Simulation summary

An O atom (bonded to 2 In, 1 Ga and 1 Zn; 3.36 Å from the defect) at an O vacancy holding one H (charge -1; as H on metal; the missing O was bonded to 3 In and 1 Ga; nearest metals Ga at 2.0 Å, Ga at 2.2 Å, In at 2.3 Å, In at 2.3 Å and In at 2.9 Å) in amorphous InGaZnO4 was studied in r²SCAN (remark: not checked against measurements; a learned potential made the glass; metals trap two of the electrons, and in HSE06 such forms are almost never as stable as charge +1; includes a lasting rearrangement of the glass; without the cell's charged background, about 0.2 eV higher per unit of positive charge; with the core hole its sign may differ), where its initial-state O 1s core-level binding energy shift relative to the O average in the defect-free film equals 0.58 eV and its change in the atom's initial-state O 1s binding energy on introducing the defect equals -0.17 eV.